Simulation summary

LiNbO3-type zinc metatitanate (space group R3c), Si_Zn, site fraction 1/8 | BEEF-vdW | net spin magnetization integrated over the cell 2 μB | maximum spin magnetic moment on a single atom 0.306 μB